DFT results

r²SCAN run on HfN (Fm3̄m), one P atom captured by the Hf monovacancy, P next to 1 N finished: minimum P-N distance = 1.74 Å, distance from P to the nearest ideal Hf lattice site (vacant) = 0.93 Å